First-principles data

Crystal	System	Functional	Remark	Final-state F-Zr distance between the intended bonding atoms [Å]	d(B–O) of the new bond in the product [Å]
bare (-111) surface of monoclinic ZrO2	ligand transfer O* + BF3 → O-BF2* + F*, which hands F to a top Zr atom (originally bonded to 6 O), cell area 1.33 nm²	r2SCAN+rVV10	the ligand ends on another atom	3.83	1.33